Simulation summary

Task: estimate the DFT (LDA) result for RbKCu2O2 [Amm2] (remark: doubtful: it includes the strain energy of another functional's geometry).
Answer: energy of mixing from KCuO and RbCuO in the Cmcm structure 6.241 meV/atom